* andalusite (Al2SiO5): r2SCAN, without spin-orbit coupling, over all directions electron effective mass 0.47 m₀
* CaMg2N2 (space group P-3m1): TASK excess of the minimum direct energy gap over Eg (DFT, TASK functional) 0.14 eV
* Bi3Ga5O12 (space group Ia-3d), Na in an interstitial position: r2SCAN, against HSE06's band edges EC − ED 0.97 eV, defect acceptor level above the valence band edge 3.45 eV, depth of the defect's deepest level from the nearer band edge 0.97 eV
* Nb2CuSi2 (space group P4/mbm), (210) surface: r2SCAN specific surface energy 1.9 J m⁻²
* Zr3GaC (space group Cmcm), (011) facet: r2SCAN specific surface energy 1.9 J m⁻²
* Y2InN (space group P63/mmc): r2SCAN elastic shear modulus 55 GPa, tensile modulus 138 GPa
* AlSiTe (space group R-3m): HSE06 atomic volume 29 A^3/atom
* stannite Cu2HgSiTe4: r2SCAN+rVV10 E_f -0.1 eV per atom
* LiSnTe2 (space group R-3m): r2SCAN elastic shear modulus 22 GPa, tensile modulus 54 GPa
* Fe4Pd (space group Fmmm), (115) facet: r2SCAN specific surface energy 2.0 J m⁻²
* Ba3Y2O6 (space group I4/mmm): a calculation of effective masses (r2SCAN on HSE06's structure, without spin-orbit coupling) electron density-of-states effective mass 2.29 m₀, hole density-of-states effective mass 2.71 m₀, average hole effective mass 1.70 m₀, minimum interband spacing to the next-higher band over near-edge electron states 1.89 eV, electron effective mass in the lightest direction 0.87 m₀, splitting between the spin-up and spin-down conduction band minima 0.00 eV
* MnCu3 (space group Pm-3m): r2SCAN magnetization M 0.0 Bohr magnetons per atom
* Mn3Al2Si3O12 (space group Ia-3d): r2SCAN+U crystal density 4.19 g/cm^3, formation energy ΔEcp relative to the most competing phases -19 meV per atom; vs experiment: density = 4.197 g/cm³ (garnet, X-ray density)
* HfTi2Al4 (space group I4/mmm): r2SCAN (remark: the magnetic order is undecided) magnetization M 0.0 Bohr magnetons per atom
* Ag8InAl7S16 (space group I-4): r2SCAN crystal density 4.04 g/cm^3, formation energy ΔEcp relative to the most competing phases 2 meV per atom, cohesive energy 3.92 eV per atom
* Ho2Pd2Pb (space group Cmmm): r2SCAN elastic shear modulus 28 GPa, tensile modulus 76 GPa
* Au2GeSe2S (space group Cmc21): r2SCAN+rVV10 E_f 0.0 eV per atom
* Ni3ZnC (space group Pm-3m): r2SCAN crystal density 8.10 g/cm^3, formation energy ΔEcp relative to the most competing phases 108 meV per atom, cohesive energy 4.65 eV per atom, total density of states (TDOS) at EF 0.89 per eV per atom
* Sr8As5I (space group I-4): G0W0@r2SCAN (with r2SCAN's spin-orbit coupling added) computed minimum direct band gap (G0W0+SOC) 2.39 eV, computed offset of the smallest direct gap above the band gap in G0W0 with SOC 0.00 eV
* pyrochlore La2Hf2O7 (space group Fd-3m): G0W0 with spin-orbit coupling computed VBM–CBM gap 6.4 eV; vs experiment: La2Hf2O7 (pyrochlore, Fd-3m): optical gap = 5.55 eV (film, indirect, annealed at 950 C, transmittance Tauc plot)
* MgBe7Cd8Sn16P32 (space group P-4): r2SCANh computed VBM–CBM gap 1.7 eV
* ScTi2N2 (space group Immm): r2SCAN E_f -1.7 eV per atom
* RbK2CrO4 (space group Fmm2): r2SCAN+U crystal density 3.17 g/cm^3, formation energy ΔEcp relative to the most competing phases 38 meV per atom
* TbTa2Os2 (space group I4/mmm), (101) facet: r2SCAN specific surface energy 2.3 J m⁻²